Simulation summary

Q: What does PBEsol give for the (100) facet of TaWO₄ in Cmmm (14.0 Å film)?
A: The electronic density of states near the Fermi level (within about 0.2 eV) is 0.465 states/eV per atom.

Q: What does PBEsol give for the (100) facet of rutile-type RuO₂ (4.5 Å film)?
A: The electronic density of states near the Fermi level (within about 0.2 eV) is 0.904 states/eV per atom.

Task: estimate the PW91 result for Zr₂Ti₂NbN₅ in C2/m.
Answer: electronic density of states near the Fermi level (within about 0.2 eV) 0.398 states/eV per atom

Q: What does WC give for Ti₂CuAl in Pmmm?
A: The electronic density of states near the Fermi level (within about 0.2 eV) is 0.989 states/eV per atom and the mean Fermi speed is 3.062 10⁵ m/s.

Task: estimate the PBEsol result for the (100) facet of GdNiSi in P4/nmm (6.0 Å film) (remark: doubtful).
Answer: electronic density of states near the Fermi level (within about 0.2 eV) 0.860 states/eV per atom and spin polarization ratio near the Fermi energy -5.62 %

Q: What does PBE give for the (110) facet of Zr₂TiN₃ in I4/mmm (9.0 Å film)?
A: The electronic density of states near the Fermi level (within about 0.2 eV) is 0.464 states/eV per atom.

Q: What does PBEsol give for the (100) facet of La₂Ni₂In in P4/mbm (11.3 Å film)?
A: The electronic density of states near the Fermi level (within about 0.2 eV) is 0.778 states/eV per atom.

Task: estimate the PBE+D3(BJ) result for CuClBr in Cm.
Answer: electronic density of states near the Fermi level (within about 0.2 eV) 0.732 states/eV per atom and mean Fermi speed 3.076 10⁵ m/s

Q: What does LDA give for the (110) surface of Hf2CN in P4/mmm (9.1 Å film)?
A: The electronic density of states near the Fermi level (within about 0.2 eV) is 0.190 states/eV per atom.

Task: estimate the r2SCAN result for the (101̄0) facet of MgAl in R3̄m (8.8 Å film).
Answer: electronic density of states near the Fermi level (within about 0.2 eV) 0.398 states/eV per atom

Q: What does PBE give for TiTaAl4 in Amm2?
A: The electronic density of states near the Fermi level (within about 0.2 eV) is 0.405 states/eV per atom.

Task: estimate the PW91 result for Li2MgTl in Fm-3m.
Answer: electronic density of states near the Fermi level (within about 0.2 eV) 0.289 states/eV per atom and mean Fermi speed 10.93 10⁵ m/s

Q: What does PBEsol give for a (111) film of Au3Cu (about 9 Å thick, with Hg for the outermost Au) (remark: doubtful)?
A: The electronic density of states near the Fermi level (within about 0.2 eV) is 0.250 states/eV per atom.

Task: estimate the LDA result for the (0001) facet of hexagonal close-packed Pb (8.8 Å film).
Answer: electronic density of states near the Fermi level (within about 0.2 eV) 0.906 states/eV per atom

Task: estimate the PBE result for a (101̄1)-cut slab of AlB₂ (about 12 Å thick, with Mn for the outermost Al).
Answer: electronic density of states near the Fermi level (within about 0.2 eV) 0.280 states/eV per atom, spin polarization ratio near the Fermi energy -39.72 % and highest spin moment of any atom 3.002 Bohr magnetons

Task: estimate the r2SCAN+SOC result for W₆Mo in C2/m.
Answer: electronic density of states near the Fermi level (within about 0.2 eV) 0.397 states/eV per atom

Q: What does PW91 give for a (101)-cut slab of CoSn₂ (about 8 Å thick, with Sc for the outermost Sn)?
A: The electronic density of states near the Fermi level (within about 0.2 eV) is 0.754 states/eV per atom.

Q: What does vdW-DF-cx give for a 2D sheet of Ta₂WS₆ in Cm (2 layers)?
A: The electronic density of states near the Fermi level (within about 0.2 eV) is 0.542 states/eV per atom.

Q: What does WC give for Au₅Ag in C2/m?
A: The electronic density of states near the Fermi level (within about 0.2 eV) is 0.270 states/eV per atom.

Q: What does r2SCAN+D4 give for a 2D sheet of Bi₃Se₄ in R3̄m (1 layer)?
A: The electronic density of states near the Fermi level (within about 0.2 eV) is 0.337 states/eV per atom.

Q: What does PBE give for the (001) surface of Ti5Te4 in I4/m (5.6 Å film)?
A: The electronic density of states near the Fermi level (within about 0.2 eV) is 1.004 states/eV per atom.

Q: What does LDA give for the (110) facet of TiGeSi in F222 (8.4 Å film)?
A: The electronic density of states near the Fermi level (within about 0.2 eV) is 0.577 states/eV per atom.

Q: What does r2SCAN give for CuAl2-type Ta₂Ni?
A: The electronic density of states near the Fermi level (within about 0.2 eV) is 0.884 states/eV per atom.

Task: estimate the PBEsol result for Ti2CN in P4/mmm.
Answer: electronic density of states near the Fermi level (within about 0.2 eV) 0.309 states/eV per atom and mean Fermi speed 6.075 10⁵ m/s

Task: estimate the LDA result for the (110) surface of B2 RuAl in Pm-3m (6.3 Å film).
Answer: electronic density of states near the Fermi level (within about 0.2 eV) 0.902 states/eV per atom

Task: estimate the PBEsol result for Ta₅Nb in P2/m.
Answer: electronic density of states near the Fermi level (within about 0.2 eV) 1.313 states/eV per atom

Q: What does PBE give for the (10-10) surface of hexagonal FeGe in P6/mmm (5.7 Å film)?
A: The electronic density of states near the Fermi level (within about 0.2 eV) is 0.638 states/eV per atom, the spin polarization ratio near the Fermi energy is -42.27 % and the highest spin moment of any atom is 2.182 Bohr magnetons.

Q: What does PBEsol give for a (11-20) film of CoPd (about 8 Å thick, with Pt for the outermost Pd)?
A: The electronic density of states near the Fermi level (within about 0.2 eV) is 1.304 states/eV per atom, the spin polarization ratio near the Fermi energy is -82.28 % and the highest spin moment of any atom is 1.990 Bohr magnetons.

Task: estimate the PBEsol result for the (112̄0) facet of Si₂CGe in P3m1 (8.6 Å film).
Answer: electronic density of states near the Fermi level (within about 0.2 eV) 0.180 states/eV per atom

Q: What does PBE give for the (112̄0) facet of AlZr in P6̄m2 (6.1 Å film)?
A: The electronic density of states near the Fermi level (within about 0.2 eV) is 0.697 states/eV per atom.

Task: estimate the LDA result for a (111)-cut slab of Ag₃Zn (about 9 Å thick, with Sn for the outermost Ag) (remark: doubtful).
Answer: electronic density of states near the Fermi level (within about 0.2 eV) 0.300 states/eV per atom

Q: What does PBEsol give for the (110) facet of Heusler TaRu₂Al in Fm3̄m (8.7 Å film)?
A: The electronic density of states near the Fermi level (within about 0.2 eV) is 0.551 states/eV per atom.